{"compound": "BaCaBiF₇", "space_group": "P2₁/c, monoclinic", "method": "r2SCAN+rVV10", "magnetization M [Bohr magnetons per atom]": 0.00}
{"compound": "Ti₄GeN₃", "space_group": "P6₃/mmc, hexagonal", "method": "DFT (r2SCAN)", "magnetization M [Bohr magnetons per atom]": 0.00}
{"compound": "La2PtZn", "space_group": "P21/m", "method": "revTPSS", "magnetization M [Bohr magnetons per atom]": 0.00}
{"compound": "Ca₂Rh₅B₄", "space_group": "Fmmm, orthorhombic", "method": "DFT (r2SCAN)", "magnetization M [Bohr magnetons per atom]": 0.00}
{"compound": "K₃Mn₂F₇", "space_group": "I4/mmm, tetragonal", "method": "r2SCAN+U", "magnetization M [Bohr magnetons per atom]": 0.00}
{"compound": "orthorhombic hydrogen chloride", "method": "r2SCAN+rVV10", "magnetization M [Bohr magnetons per atom]": 0.00}
{"compound": "LaSb₃Te₆", "space_group": "P2₁/m, monoclinic", "method": "r2SCAN+rVV10", "magnetization M [Bohr magnetons per atom]": 0.00}
{"compound": "Ta₂Al₄C₅", "space_group": "R-3m, rhombohedral", "method": "DFT (r2SCAN)", "magnetization M [Bohr magnetons per atom]": 0.00}